{"formula": "Ti2CSi", "sg": "No. 26", "xc": "PBEsol", "bulk elastic modulus [GPa]": 203}
{"formula": "CaMgTe2", "sg": "No. 156", "xc": "PET-OMAD-S (machine-learned potential)", "bulk elastic modulus [GPa]": 27}
{"formula": "Be9MgGa2", "sg": "No. 189", "xc": "PET-OMAD-S (machine-learned potential)", "bulk elastic modulus [GPa]": 85}
{"formula": "Ta2VC3", "sg": "Immm", "xc": "MACE-MPA-0 (machine-learned potential)", "bulk elastic modulus [GPa]": 330}
{"formula": "Mg2Zn2SeTe3", "sg": "No. 6", "xc": "PBEsol", "bulk elastic modulus [GPa]": 44}
{"formula": "W3MoN4", "sg": "No. 31", "xc": "PET-OMat-S (machine-learned potential)", "bulk elastic modulus [GPa]": 357}
{"formula": "Zr2InN3", "sg": "No. 71", "xc": "MACE-MPA-0 (machine-learned potential)", "bulk elastic modulus [GPa]": 199}
{"formula": "LaNi2Pt3", "sg": "No. 65", "xc": "SevenNet-l3i5 (machine-learned potential)", "bulk elastic modulus [GPa]": 151}